compound	space group	method	6d-projected electron count per Pu site in the occupied bands	occupied Pu 6d band center relative to the valence band maximum [eV]	5f-projected electron count per Pu site in the occupied bands	occupied Pu 5f band center relative to the valence band maximum [eV]	2p-projected electron count per O site in the occupied bands	occupied O 2p band center relative to the valence band maximum [eV]
LiPuO3	Pnma	r2SCAN+U	1.5	-3.88	4.6	-2.21	4.7	-2.89